Calculated properties

- Lu<sub>2</sub>AsTe in P6<sub>3</sub>/mmc: MS0 density of states within about 0.2 eV of the Fermi level 0.403 states/eV per atom
- Sc5NiAg4 in P4/mmm: HSE06 calculated band gap 0.00 eV
- Cd<sub>6</sub>S<sub>2</sub>SeTe<sub>3</sub> in Cm: MS2 hole mass (harmonic mean over directions) 0.222 m_e
- SmScP<sub>2</sub> in R-3m, constrained to the LaScP<sub>2</sub> lattice: WC calculated band gap 0.00 eV